Calculated properties

diamond cubic Si (Fd-3m), interstitial Fe next to interstitial H, charge 0, spin 3/2, about Cs symmetry, nucleus: Si with 4 Si at 2.34 to 2.35 Å, 4.83 Å from the atom with the most spin by PBEsol on HSE06 geometries (remark: the isotropic part lacks core polarization) => ²⁹Si Fermi contact term -9.66 MHz, silicon-29 dipolar hyperfine coupling constant (A∥ − A_iso)/2 -1.86 MHz